Simulation summary

r²SCAN+rVV10 run on amorphous Si18.4Al8.7Ti7.7O65.2 (remark: a learned potential made the glass) finished: density = 2.764 g/cm³, Young's modulus = 83.7 GPa, mean coordination of the cations = 4.29, mean bond length = 1.727 Å, formation energy = -3.06 eV/atom